Simulation summary

rock-salt MgS (Fm-3m), Dy_{Mg} defect / r²SCAN with HSE06 band edges (remark: further charges may be stable) / non-4f unpaired-electron count for net charge +1 0.00 / non-4f unpaired-electron count for net charge 0 1
Ba2CaF6 (Immm), Nd_{Ca} defect / r²SCAN with HSE06 band edges (remark: further charges may be stable) / non-4f unpaired-electron count for net charge +1 0.00 / non-4f unpaired-electron count for net charge 0 1